Simulation summary

Crystal; Symmetry; System; Theory; Remark; Result
unpassivated TiN(100) surface; -; "reaction SiCl3* → SiCl2* + Cl* (further dissociation; following Si2Cl6 → SiCl3* + SiCl3*; the grafted Si is bonded to no atom of the surface; SiCl3 = trichlorosilyl), lateral cell area of 1.16 nm²"; rev-vdW-DF2//r²SCAN+rVV10; "not checked against measurements; its electronic state is in doubt"; E_rxn 0.08 eV
AlH₂Cl* dissociation to AlH₂* + Cl* on the RuAl(110) surface exposing both Al and Ru; -; -; harmonic transition-state theory on rev-vdW-DF2; this method missed its lab check on barriers; "log₁₀ of the forward rate constant kf (s⁻¹) at 200 °C 1.4; log₁₀ of the forward rate constant kf (s⁻¹) at 300 °C 3.3; log₁₀ of the forward rate constant kf (s⁻¹) at 400 °C 4.7; log₁₀(k_−1/s⁻¹), reverse step, per site with θ = 1 for each reacting adsorbate, T = 300 °C 10.7; log10 of the reactive sticking coefficient at 300 °C 0.0"
baddeleyite-type HfO₂; -; Ta_{Hf}-Ba_{Hf} associate, M_tot = 1 μ_B at q = +2, M_tot = 0 μ_B at q = +1; HISS; such values missed their lab check; "lattice relaxation energy in charge state +2, starting from the relaxed structure of charge state +1 1.32 eV; mean number of phonons emitted (Huang–Rhys factor) on relaxing in charge state +2 from the charge +1 geometry 44; ħω_eff, charge state q = +2, along the +2/+1 configuration coordinate 26 meV; lattice relaxation energy in charge state +1, starting from the relaxed structure of charge state +2 1.60 eV; mean number of phonons emitted (Huang–Rhys factor) on relaxing in charge state +1 from the charge +2 geometry 49; ħω_eff, charge state q = +1, along the +2/+1 configuration coordinate 29 meV"
atomic Cl on the Si-terminated NbSi2(10-12) surface; -; 1.0 Cl atoms/nm², most stable site; rev-vdW-DF2; a host atom moved far off its site; "maximum host-atom displacement 1.37 Å; host deformation energy 0.79 eV"
cluster of 2 Sn atoms on a single layer of 1T-PtSe₂; -; without surface reaction; HSE06+D3(BJ)//r²SCAN+rVV10; "the same calculation in r2SCAN+rVV10 missed its lab check; the program warned about an electronic state"; flat-lying to heaped or upright conversion energy 1.04 eV
Sb_Se defect in a free-standing GaSe monolayer; -; -; r²SCAN+rVV10; such values missed their lab check; "(+1/0) level relative to the valence band maximum 0.01 eV; donor ionization energy (+1/0) 2.58 eV; absolute (+1/0) transition level (vacuum level = 0) -6.07 eV; acceptor ionization energy (0/-1) 0.89 eV; (0/-1) level's depth below the conduction band minimum 1.70 eV; absolute (0/-1) transition level (vacuum level = 0) -5.19 eV"
argutite (GeO₂); -; Cd_{Ge} center, charge 0, spin 1, about D2h symmetry, nucleus: O with 2 Ge at 1.84 to 1.87 Å and 1 Cd at 2.06 Å, 2.06 Å from the atom with the most spin, mean of 4 alike; DD-PBE0 on HSE06 geometries; -; "isotropic ¹⁷O hyperfine constant A_iso -22.1 MHz; anisotropic ¹⁷O hyperfine coupling constant b (A∥ = a + 2b) -21.7 MHz; oxygen-17 quadrupole coupling constant (QCC) 9.29 MHz; spin density integrated over the atom's Voronoi cell 0.250 electrons"
gaseous ZnEt2(thf); -; name: diethyl(tetrahydrofuran)zinc; G0W0@ωB97X-D3(BJ)//ωB97X-D3(BJ); -; electron binding energy of occupied level 1, numbered downward from the highest with degenerate levels taken together 8.2 eV
acetylacetone (enol) adsorbed on hydroxylated α-Al2O3(1-102), with 4.1 terminal OH and 4.1 bridging OH per nm²; -; coverage 0.82 per nm², intact; ωB97M-V//r²SCAN+rVV10; "not checked against measurements; at best metastable, as a reacted form is lower in r2SCAN+rVV10"; energy of adsorption, negative when adsorption is favorable -1.85 eV
O vacancy with 2 H atoms added near the interface between GeO₂ and Ge(001); -; distance from interface 1 into the amorphous GeO₂: 0.4 Å; r2SCAN; "one site in one model; one charge is only metastable; the same calculation in HSE06 missed its lab check"; "energy of the +2/0 charge transition level above the valence-band maximum of germanium -0.29 eV; energy of the +1/0 charge transition level above the valence-band maximum of germanium -0.74 eV"
amorphous In-Ga-Zn oxide (In:Ga:Zn = 2:1:1); -; "O atom (bonded to 2 In and 2 Ga; 3.24 Å from the defect) at an O vacancy holding one H (charge -1; as H on metal; the missing O was bonded to 1 In, 2 Ga and 1 Zn; nearest metals Ga at 1.6 Å, Ga at 1.6 Å, Zn at 2.1 Å, In at 2.1 Å and In at 3.7 Å)"; r2SCAN; "not checked against measurements; a learned potential made the glass; it may ionize in a larger cell; metals trap two of the electrons, and in HSE06 such forms are almost never as stable as charge +1; without the cell's charged background, about 0.2 eV higher per unit of positive charge; with the core hole its sign may differ"; "O 1s binding energy shift without final-state effects, relative to the O average in the defect-free film 0.26 eV; initial-state O 1s core-level shift (CLS) from the same atom's binding energy in the pristine structure -0.16 eV"
non-crystalline InGaZnO₄; -; "Ga atom (bonded to 4 O; 3.65 Å from the defect) at an O vacancy with one H 2.3 Å away (charge -1; as H on metal; the missing O was bonded to 3 In and 1 Ga; the metals nearest to the vacant site are In at 1.9 Å, In at 1.9 Å, Ga at 2.1 Å, In at 2.6 Å and Ga at 3.6 Å)"; r2SCAN; "not checked against measurements; a learned potential made the glass; it may ionize in a larger cell; metals trap two of the electrons, and in HSE06 such forms are almost never as stable as charge +1; without the cell's charged background, about 0.2 eV higher per unit of positive charge; with the core hole its sign may differ"; "Ga 1s binding energy shift without final-state effects, relative to the Ga average in the defect-free film 0.10 eV; initial-state Ga 1s core-level shift (CLS) from the same atom's binding energy in the pristine structure 0.20 eV"
gaseous Hf(CF3)(NMe2)3; -; name: tris(dimethylamido)(trifluoromethyl)hafnium; B2GP-PLYP-D3(BJ)//ωB97X-D3(BJ); not checked against measurements; "IE_v 8.39 eV; AIE (cation rearranges) 6.05 eV"
amorphous SiO2 with one OH group to six Si (modelled as Si36O75H6); -; reaction Si-OH + H2S → Si-SH + H2O of one molecule with one Si-OH bond, at one 1.61 Å bond picked for a low transition state, with the attacked Si bonded to 4 O, and the leaving O to 1 H and 1 Si at an angle of 119° to the bond, with the molecule beside it, before it reacts; r²SCAN+rVV10; the glass is a bond-switching model; "interatomic distance from the attacked Si center to the leaving-group O 1.62 Å; d(Si–S) between the attacked atom and the S from the molecule 4.08 Å; S(molecule)–H(transferred) distance 1.34 Å; separation between the departing oxygen and the hydrogen being transferred 3.52 Å"
TiTaN₂; #141; tin diffusion by exchange with a vacancy, ordered-alloy cell, substitutional defect at N as a complex with a N monovacancy; optB86b-vdW on r²SCAN geometries; "the same calculation in r2SCAN missed its lab check; diffusion in real samples may be far faster"; Ea for diffusion, equilibrium cv, vs. N₂ 3.97 eV
zinc on the hafnium site near the interface of a-HfO₂ on a-InGaZn₄O₇; -; 7-coordinated site (all O) in amorphous HfO₂, 2.5 Å away from interface 1; r2SCAN; "one site in one model; involves a charge at which the stack's own anions bond to each other; not converged with the cell's size; the same calculation in HSE06 missed its lab check"; E(+2/-2) − EV, with EV of amorphous InGaZn₄O₇ 0.78 eV
loss of one O atom from adsorbed RhO(CH₂CHCH₂) to the Rh(100) surface, leaving Rh(CH₂CHCH₂)* and O*; -; -; RPBE//rev-vdW-DF2; this method puts whole depositions too far uphill; reaction energy E_rxn, non-interacting separate adsorbates -0.18 eV
amorphous In-Ga-Zn oxide (In:Ga:Zn = 2:3:1); -; Ga atom (bonded to 4 O at 1.77 to 1.92 Å), defect-free, quenched sample 7; LAK on r²SCAN geometries; "such values missed their lab check; a learned potential made the glass"; ⁷¹Ga quadrupolar coupling constant C_Q -26.2 MHz
a bilayer of GaSe-type GaInS2 (S-In-Ga-S from the bottom) on GaSe-type GaInS2 (S-Ga-In-S from the bottom) midway between AbbA BaaB and AbbA CbbC stacking; -; sites lettered from the bottom, anions in capitals; optB86b-vdW; not checked against measurements; "total energy relative to AbbA BaaB stacking 15.19 meV per unit cell; van der Waals gap (distance between facing atomic planes) 3.124 Å"
reactant complex of the gas-phase reaction Ru(cyclo[CHCHCHCHN])(EtCp) + Si(OH)3(Si(OH)3) → Ru(Si(OH)3)(EtCp) + Si(OH)3(cyclo[NCHCHCHCH]); -; "singlet; second reactant: a molecular model of an oxygen vacancy, which is an Si-Si bond; surface modeled: silica"; ωB97X-D3(BJ); -; "S − S(separated reactants) at 298 K and 1 bar -193.7 J/(mol K); Hirshfeld charge of the first reactant fragment 0.12 e"
H/W(110) adlayer; -; H coverage of 10.5 atoms/nm²; r²SCAN+rVV10 on rescaled rev-vdW-DF2 geometries; the same calculation in rev-vdW-DF2 missed its lab check on pure metals; mean adsorption energy per H atom relative to gaseous ½ H₂, negative if exothermic -0.82 eV
a-SiO₂/1L-MoS₂ heterostructure; -; "added F atom (bonded to 1 H at 1.02 Å; 0.9 Å into the amorphous SiO2 from the interface) at an S vacancy with added 2 F (charge 0; 0.8 Å into the monolayer MoS2 from the interface) in a stack"; HSE06 on HSE06+D3(BJ) geometries; one small model of the interface; IAO atomic charge of fluorine in the electronic ground state -0.62 e
In_Mo defect 0.7 Å below the Mo(111) surface; -; -; r²SCAN+rVV10 on rescaled rev-vdW-DF2 geometries; the same calculation in rev-vdW-DF2 missed its lab check on pure metals; "substitutional impurity formation energy (μ_In set by gaseous InH₃ minus 3/2 H₂, μ_Mo by bulk solid Mo) -2.29 eV; E_segr from a like site at 5.2 Å depth to this site (negative if exothermic) -1.61 eV"
a single Nb adatom on bare AlN(10-10); -; -; HSE06//r²SCAN+rVV10; "the same calculation in r2SCAN+rVV10 missed its lab check on barriers; assumes that the spin changes freely along the path; functionals disagree on its spin"; "minimum activation energy for surface diffusion by hopping 0.679 eV; second-lowest directional hopping barrier for surface diffusion 2.179 eV"
loss of one H atom from adsorbed SiHCl₃ to the Cu(111) surface, leaving SiCl₃* and H*; -; -; rev-vdW-DF2; this method missed its lab check; "reaction barrier measured from the adsorbed reactant 0.27 eV; transition-state level on the energy profile, with the gas-phase reactant as zero -0.09 eV"
heteroepitaxial Si₀.₅Ge₀.₅ on Si(001) constrained to the substrate's in-plane lattice constant; -; "Si atom (bonded to 2 Si at 2.38 Å and 1 Ge at 2.56 Å; 2.0 Å from the defect's centre; 0.7 Å into the Si from the interface) at a Si vacancy (charge -1; spin moment 1 μB; 0.7 Å into the Si0.5Ge0.5 from the interface) in a stack"; PBEsol ΔSCF on HSE06 geometries; "atoms' shifts narrowly missed their lab check; one small model of the interface; includes a move of the unpaired electrons, which photoemission may not show; the frozen core made Si's shifts 12% too large in test molecules; includes this model's interface dipole"; screening part of ΔBE(Si 2p) vs. avg. BE inside defect-free Si₀.₅Ge₀.₅ -0.37 eV
TiBr₄ + GeH₃ → TiBr₃ + GeH₃Br (abstraction, gas phase); -; -; ωB97X-D3(BJ); -; "ΔS_rxn at 298 K and 1 bar 20.8 J/(mol K); reaction zero-point energy change ΔE_ZPE 7.0 kJ mol⁻¹"
non-crystalline HfO₂ layer over a non-crystalline In₂O₃ underlayer; -; "O atom (bonded to 1 H at 0.97 Å and 2 In at 2.09 to 2.18 Å; bonded to the added H; 2.7 Å into the amorphous In2O3 from the interface) at interstitial H (charge +1; 2.1 Å into the amorphous In2O3 from the interface) in a stack"; r²SCAN ΔSCF on HSE06 geometries; "atoms' shifts narrowly missed their lab check; one small model of the interface"; O 1s core-level shift relative to the same atom in the defect-free structure 1.83 eV
cubic ZnSe; -; N_{Se}-Li_{Zn} associate, charge -1, C3v symmetry, local vibrational mode: the 2nd highest of 3, shared by the defect's N and Li, 2-fold degenerate; r2SCAN; the cell may be too small; "fraction of the mode's kinetic energy localized on the defect's Li atom 0.49; fraction of the mode's kinetic energy localized on the defect's N atom 0.40; largest single-atom fractional contribution to the mode kinetic energy among the 3 Zn neighbors 1.98 Å away from the N of the defect 0.02; 2nd largest fractional contribution to the mode kinetic energy among the 3 Zn neighbours 1.98 Å away from the N of the defect 0.02; kinetic energy fraction of the mode localised on the 3rd largest contributor of the 3 Zn neighbours at 1.98 Å from the defect N 0.02"
Ni at the (202̄1)[12̄10] symmetric tilt grain boundary of hcp Ru; -; Γ = 1/0.72 atoms/nm²; RPBE; only its sign in r2SCAN was checked against measurements; Δ(2γ_int) per solute atom in the Rice-Wang model, solute at its most stable site on either fracture surface (negative = embrittling) -0.36 eV
α-cristobalite SiO₂(101) with a single-silanol density of 4.9 nm⁻²; -; "reaction O-SiH2(NHtBu)* + MeOH → O-SiH2(OMe)* + tBuNH2 (co-reactant's ligand exchange; following O-H* + SiH2(NHtBu)2 → O-SiH2(NHtBu)* + tBuNH2; the grafted Si is bonded to one O of the surface), lateral cell size 1.63 nm²"; RPBE//r²SCAN+rVV10; not checked against measurements; "binding energy of the reactant to the surface (negative if bound) -0.31 eV; ΔE_rxn (separated reactants → separated products) -0.48 eV; final-state energy with the by-product desorbed, referenced to the isolated reactants (best site found) -0.49 eV"
4H-SiC; #186; Hᵢ-Al_{Si} associate, at a cubic (k) Si lattice site, total spin moment 1 μB in the -1 charge state and 0 μB in the -2 charge state; HISS + one-dimensional multiphonon theory with HSE06 coupling; "one charge is never the lowest (negative U); the pair isn't bound at some charges; such values missed their lab check badly, and real capture can be far faster"; direct multiphonon-emission cross section for conduction-band electron capture at 300 K, q = -1 3.4e-18 cm²